Simulation summary

- matlockite-type BaFCl (P4/nmm), at 2 GPa: DFT-PBE hole mass (harmonic mean over directions) 1.438 m_e
- GeSi2O6 (C222, no. 21), uniaxial ε_[100] = +1%, ε⊥ = 0: DFT-PBE (remark: doubtful) hole mass (harmonic mean over directions) 2.818 m_e
- Sn2BiTaO6 (R-3, no. 148), at the lattice parameters of Pb2BiTaO6: DFT-PBEsol hole mass (harmonic mean over directions) 0.550 m_e
- Bi2LuAlO6 (R3): RPBE hole mass (harmonic mean over directions) 1.548 m_e
- Cd3InScO6 (R3m, no. 160), under 10 GPa pressure: DFT-PBEsol hole mass (harmonic mean over directions) 1.152 m_e
- ordered Mg0.375Cd0.625S0.875Se0.125 (P3m1, no. 156): DFT-PBEsol hole mass (harmonic mean over directions) 0.436 m_e
- Si2GeN4 (P2_1/m, no. 11): DFT-PBEsol hole mass (harmonic mean over directions) 1.114 m_e
- Mg3SnGe2Si2N8 (P1, no. 1): DFT-PBEsol (remark: doubtful) hole mass (harmonic mean over directions) 1.171 m_e
- Ce2HfO6 (Immm, no. 71): DFT-PBEsol hole mass (harmonic mean over directions) 1.490 m_e
- Cd2PbSe3 (I-4m2): DFT-PBE (remark: doubtful) hole mass (harmonic mean over directions) 1.062 m_e
- WSe3 (P4/ncc, no. 130): PBE+D3(BJ) hole mass (harmonic mean over directions) 0.575 m_e
- PbSrTi2O6 (Amm2, no. 38): DFT-PBEsol (remark: doubtful) hole mass (harmonic mean over directions) 1.458 m_e
- TiYAl2O6 (I-42m): PBEsol+U hole mass (harmonic mean over directions) 1.938 m_e, largest spin moment on one atom 0.928 μB
- CaPbAl4Te8 (P422, no. 89): DFT-PBEsol (remark: doubtful) hole mass (harmonic mean over directions) 0.588 m_e
- ordered In0.5Al0.5P (R3m, no. 160), at the lattice parameters of GaAlP2: DFT (LDA) hole mass (harmonic mean over directions) 0.284 m_e
- Lu2HfSiO7 (Cm): RPBE (remark: doubtful) hole mass (harmonic mean over directions) 3.485 m_e
- Li4TiCO6 (C2), -1% biaxial strain in the (001) plane: DFT (r2SCAN) hole mass (harmonic mean over directions) 2.122 m_e, energy relative to the unstrained cell 0.815 meV/atom, mean in-plane stress, positive in tension -1.332 GPa
- ordered Hf0.5Zr0.25Ti0.25O2 (Pmm2, no. 25), under 1.5 GPa pressure: DFT-PBEsol hole mass (harmonic mean over directions) 1.601 m_e
- BiIn3SeTe5 (Cm, no. 8): r2SCAN+D3(BJ)-ATM hole mass (harmonic mean over directions) 0.393 m_e
- ordered Ga0.125Al0.875P (Pm, no. 6): DFT (LDA) hole mass (harmonic mean over directions) 0.397 m_e
- Sr2SeSO6 (Pm, no. 6): SCAN (remark: doubtful) hole mass (harmonic mean over directions) 2.997 m_e
- PtS2, atomically thin sheet: DFT-PBEsol (remark: doubtful) hole mass (harmonic mean over directions) 0.737 m_e
- ordered PbSe0.75Te0.25 (C2/m, no. 12): DFT-PBEsol (remark: doubtful) hole mass (harmonic mean over directions) 0.101 m_e
- Sn3SSe5 (P3m1, no. 156): r2SCAN+rVV10 hole mass (harmonic mean over directions) 0.586 m_e